Calculated properties

[DFT-LDA] ordered Mg0.25Cd0.75Ag in Im-3m, cubic (remark: doubtful: it includes the strain energy of another functional's geometry): energy of mixing from MgAg and CdAg in the Pm-3m structure = -7.335 meV/atom
[PET-OMAD-S (machine-learned potential)] ordered Mg0.5Cd0.5Ag in P4/mmm, tetragonal (remark: doubtful: the cell and its end members may not have kept one structure): energy of mixing from MgAg and CdAg in the Pm-3m structure = -14.56 meV/atom